Calculated properties

Task: estimate the r²SCAN+rVV10 result for hydridodimethylaluminium adsorbed on a full inhibitor layer of butanethiol (bound by BuSH → C4H9S* + ½ H2; 5.6 per nm²) on bare TiN(100) (1.78 nm² cell) (remark: not checked against measurements; its electronic state is in doubt; the reference layer relaxed to a lower form).
Answer: non-dissociative adsorption energy (negative if bound) -0.37 eV

Task: estimate the optB88-vdW//r²SCAN+rVV10 result for MoCl5 adsorbed on a full inhibitor layer of phenol (bound by phenol → C6H5O* + H*; 1.7 per nm²), less one molecule per cell, on amorphous Si3N4 with 4.3 NH2 and 4.3 NH per nm² (1.16 nm² cell) (remark: not checked against measurements; its electronic state is in doubt; one patch of a glass that a learned potential made; the slab has a lower form).
Answer: non-dissociative adsorption energy (negative if bound) -1.70 eV

Q: What does r²SCAN+rVV10 give for bis(cyclopentadienyl)cobalt adsorbed on bare Mo(110) (1.12 nm² cell) (remark: crowded by its periodic images; the adsorbed molecule has a nearly broken bond)?
A: The non-dissociative adsorption energy (negative if bound) is -4.42 eV.

Q: What does r²SCAN+rVV10 give for tricarbonyl(trimethylenemethane)ruthenium adsorbed on a full inhibitor layer of (dimethylamino)trimethylsilane (bound by SiMe3(NMe2) + H* → SiC3H9* + C2H7N; 2.3 per nm²), less one molecule per cell, on hydroxylated rutile SnO2(110), with 4.7 terminal OH and 4.7 bridging OH per nm² (1.29 nm² cell) (remark: not checked against measurements; sensitive to the slab's thickness)?
A: The non-dissociative adsorption energy (negative if bound) is -0.71 eV.

Task: estimate the optB88-vdW//r²SCAN+rVV10 result for tetrakis(dimethylamido)hafnium adsorbed on a full inhibitor layer of pinacolborane (bound by HBpin + H* → BC6H12O2* + H2; 3.3 per nm²), less one molecule per cell, on amorphous HfO2 with 6.7 OH per nm² (1.19 nm² cell) (remark: not checked against measurements; one patch of a glass that a learned potential made).
Answer: non-dissociative adsorption energy (negative if bound) -1.30 eV

Q: What does r²SCAN+rVV10 give for MoCl5 adsorbed on a full inhibitor layer of (dimethylamino)trimethylsilane (bound by SiMe3(NMe2) → SiC3H9* + C2H6N*; 1.1 per nm²) on (0001)-oriented Ru with a (2×2) superstructure of hcp-bound O (one O per four surface Ru atoms) (1.76 nm² cell) (remark: not checked against measurements; the inhibitors move aside, over an unknown barrier)?
A: The non-dissociative adsorption energy (negative if bound) is -4.31 eV.

Q: What does rev-vdW-DF2//r²SCAN+rVV10 give for bis(ethylcyclopentadienyl)ruthenium adsorbed on a full inhibitor layer of pyridine (bound by pyridine → pyridine*; 1.9 per nm²), less one molecule per cell, on disordered RuO2 layer on Ru(0001), with 3.8 OH per nm² (a model of ruthenium's native oxide) (1.57 nm² cell) (remark: not checked against measurements; its electronic state is in doubt; one patch of a glass that a learned potential made)?
A: The non-dissociative adsorption energy (negative if bound) is -1.23 eV.

Task: estimate the rev-vdW-DF2//r²SCAN+rVV10 result for H2 adsorbed on amorphous WO3 with 4.1 OH per nm² (a model of tungsten's native oxide), carrying the product of Ru(PhEt)(Et-chd) → Ru(PhEt)* + Et-chd (1.46 nm² cell) (remark: not checked against measurements; its electronic state is in doubt; one patch of a glass that a learned potential made; the precursor's own reaction is doubtful).
Answer: non-dissociative adsorption energy (negative if bound) -0.11 eV

Task: estimate the HSE06-D3(BJ)//r²SCAN+rVV10 result for MoO2Cl2 adsorbed on a full inhibitor layer of ethanol (bound by EtOH + OH* → C2H5O* + H2O; 3.4 per nm²) on a-MoO3 surface (4.1 OH nm⁻²) representing the native oxide of molybdenum (1.46 nm² cell) (remark: not checked against measurements; one patch of a glass that a learned potential made).
Answer: non-dissociative adsorption energy (negative if bound) -0.84 eV

Task: estimate the rev-vdW-DF2//r²SCAN+rVV10 result for tetrakis(dimethylamido)hafnium adsorbed on a full inhibitor layer of imidazole (bound by imidazole → C3H3N2* + ½ H2; 6.1 per nm²) on bare W(110) (1.48 nm² cell) (remark: not checked against measurements).
Answer: non-dissociative adsorption energy (negative if bound) -0.59 eV

Task: estimate the rev-vdW-DF2//r²SCAN+rVV10 result for (1,3-cyclohexadiene)(p-cymene)ruthenium adsorbed on bare Co(0001) surface (1.47 nm² cell) (remark: this method missed its lab check on desorption; a lower, reacted state exists).
Answer: non-dissociative adsorption energy (negative if bound) -1.15 eV

Task: estimate the optB88-vdW//r²SCAN+rVV10 result for MoCl5 adsorbed on a full inhibitor layer of butanethiol (bound by BuSH → C4H9S* + ½ H2; 5.6 per nm²), less one molecule per cell, on bare Cu(110) surface (1.08 nm² cell) (remark: not checked against measurements; it binds more strongly between the inhibitors; the adsorbed precursor is ionized, so this holds only at about one per cell).
Answer: non-dissociative adsorption energy (negative if bound) -1.42 eV

Q: What does HSE06-D3(BJ)//r²SCAN+rVV10 give for MoCl5 adsorbed on a full inhibitor layer of trimethoxy(propyl)silane (bound by Si(nPr)(OMe)3 + H* → SiC5H13O2* + CH4O; 2.3 per nm²), less one molecule per cell, on hydroxylated (-111) surface of monoclinic ZrO2, with 4.5 bridging OH groups per nm² (1.33 nm² cell) (remark: not checked against measurements)?
A: The non-dissociative adsorption energy (negative if bound) is -1.89 eV.

Task: estimate the rev-vdW-DF2//r²SCAN+rVV10 result for H2 adsorbed on methylated amorphous SiO2 (a model of SiOCH), with 2.8 Si-CH3 and 1.4 OH per nm², carrying the product of O-H* + Mo(PhEt)2 → O-Mo(PhEt)(PhEt·H)* (1.45 nm² cell) (remark: not checked against measurements; one patch of a glass that a learned potential made; the precursor's own reaction is doubtful; the slab may have a lower form).
Answer: non-dissociative adsorption energy (negative if bound) -0.08 eV

Q: What does rev-vdW-DF2//r²SCAN+rVV10 give for H2 adsorbed on a full inhibitor layer of acetic acid (bound by AcOH → C2H3O2* + ½ H2; 7.2 per nm²) on bare Pt(111) surface (1.67 nm² cell) (remark: r2SCAN+rVV10 missed its lab check on layers' densities and losses; a bond of the adsorbed molecule is much longer than in the gas)?
A: The non-dissociative adsorption energy (negative if bound) is 0.07 eV.

Q: What does ωB97M-V//r²SCAN+rVV10 give for tetrakis(ethylmethylamido)hafnium adsorbed on amorphous Al2O3 surface with 7.2 F atoms per nm² (2.22 nm² cell) (remark: not checked against measurements; includes a rearrangement of the surface; one patch of a glass that a learned potential made; the slab has a lower form)?
A: The non-dissociative adsorption energy (negative if bound) is -3.37 eV.